Simulation summary

Task: estimate the LDA result for Al4CO4 in Cmc2_1, #36.
Answer: calculated smallest direct gap 3.901 eV

Task: estimate the HSE06 result for ordered Na0.25Li0.75AuBr2 in R-3m, #166 ((0001) plane strained biaxially by +2.4%).
Answer: calculated smallest direct gap 4.078 eV, energy relative to the unstrained cell 1.696 meV/atom and mean in-plane stress, positive in tension 0.418 GPa